Simulation summary

At the LAK on r2SCAN geometries level, a Ga atom (bonded to 4 O; 2.65 Å from the defect) at interstitial H (charge -1; as H on metal; nearest metals Ga at 1.7 Å, Zn at 1.9 Å, Ga at 2.4 Å, Ga at 2.6 Å and Ga at 3.2 Å) in amorphous InGaZnO4 (cooled at 3 K/ps) (remark: such values missed their lab check; a learned potential made the glass; usually not the lowest form at this charge) shows a ⁷¹Ga quadrupolar coupling constant C_Q of 18.3 MHz. At the LAK on r2SCAN geometries level, a Ga atom (neighbours O at 1.84, 1.85 and 1.85 Å; H at 1.61 Å; nearest metal Ga at 3.02 Å; 1.61 Å from the defect) at an O vacancy holding two H (charge 0; as two H on metals; the missing O was bonded to 2 In and 1 Ga; nearest metals Ga at 1.9 Å, In at 2.1 Å, In at 2.2 Å, Ga at 3.6 Å and In at 3.7 Å) in amorphous indium gallium oxide with an atomic In:Ga ratio of 1:1 (remark: such values missed their lab check; a learned potential made the glass) shows a ⁷¹Ga quadrupolar coupling constant C_Q of 12.3 MHz and an electric field gradient asymmetry parameter of 0.46. According to HSE06 on r2SCAN geometries, a Ga atom (bonded to 4 O at 1.82 to 1.91 Å) (the higher in coupling of 2 such) in amorphous Ga2O3 (defect-free, quenched sample 2) (remark: such values missed their lab check; a learned potential made the glass) has a ⁷¹Ga quadrupolar coupling constant C_Q of 22.9 MHz. At the HSE06 on r2SCAN geometries level, a Ga atom (bonded to 4 O at 1.83 to 1.87 Å) (the higher in coupling of 2 such) in amorphous In-Ga-Zn oxide (In:Ga:Zn = 1:3:2) (defect-free, quenched sample 5) (remark: such values missed their lab check; a learned potential made the glass) shows a ⁷¹Ga quadrupolar coupling constant C_Q of 16.7 MHz. At the r2SCAN meta-GGA level, a Ga atom (bonded to 5 O; 3.60 Å from the defect) at an O vacancy (charge 0; the missing O was bonded to 3 Ga; nearest metals Ga at 1.4 Å, Ga at 1.5 Å, Ga at 2.1 Å, Ga at 3.2 Å and Ga at 3.3 Å) in amorphous gallium zinc oxide with an atomic Ga:Zn ratio of 5:1 (remark: such values missed their lab check; a learned potential made the glass) shows a ⁷¹Ga quadrupolar coupling constant C_Q of -9.8 MHz and an electric field gradient asymmetry parameter of 0.68.